According to HSE06, a N atom occupying an O lattice site in MgLa2YO [P4/mmm, No. 123] (1 of 6 replaced) has a substitution energy of 2.63 eV.
According to MACE-MPA-0 (machine-learned potential), Au substituting for Mo in MgMoN2 [P63/mmc] (1 in 8) (remark: doubtful) has a substitution energy of 5.67 eV.